Calculated properties

extra Ni atom in organosilicate glass (SiCOH) whose bridges are one-quarter CH2, charge +1, mean over cells' lowest sites | r²SCAN (remark: the glass is a bond-switching model) | q_Bader(Ni): 0.74 e | total spin magnetic moment: 1 Bohr magnetons
ScAl intermetallic (No. 221), Ni diffusion via vacancies, on Al's site, paired with a vacancy of Al | r²SCAN | q_Bader(Ni) at the transition state: -2.47 e | local magnetic moment on Ni in the transition state: 0.01 Bohr magnetons | saddle-point relaxation volume: 5.2 Å^3 | closest Ni-Al contact in the saddle-point configuration: 2.34 angstrom | closest Ni-Sc contact in the saddle-point configuration: 2.77 angstrom